{"formula": "ZrF4", "sg": "P21/c", "xc": "DFT (r2SCAN)", "net magnetization [μ_B/atom]": 0.00}
{"formula": "TlHf2AsTe2", "sg": "P-3m1", "xc": "BEEF-vdW", "net magnetization [μ_B/atom]": 0.00}